Computed values

YTaGe [I4/mmm] was studied in PET-MAD-S 1.6 (machine-learned potential), where its elastic constant C44 equals 63.41 GPa and its Poisson's ratio (Hill average) equals 0.267.
Within PET-OMat-S (machine-learned potential), InGa5AsSb5 [P3m1, no. 156] (uniaxially strained by +2.4% along [0001]) is found to have a volume of 30 Å³/atom.
TiNb9 [P4/mmm, no. 123] was studied in DFT-PBEsol, where its volume equals 17 Å³/atom.
Within DFT-HSE06, In2ZrCl6 [P-3m1, no. 164] (in the In2TiCl6 lattice) is found to have a calculated smallest direct gap of 3.699 eV.
MnIn [P4/mmm, no. 123] was studied in TPSS, where its volume equals 17 Å³/atom.
ZrTeS4 [P2/m, no. 10] was studied in r2SCAN+rVV10 (remark: doubtful), where its mean electron effective mass equals 0.50 m_e.
Within SCAN, LiLuS2 [R-3m, no. 166] (remark: doubtful: it includes the strain energy of another functional's geometry) is found to have a formation energy of -2.1 eV/atom.
Hf5Zn3 [P4/mmm] was studied in DFT-HSE06, where its calculated band gap equals 0.0 eV.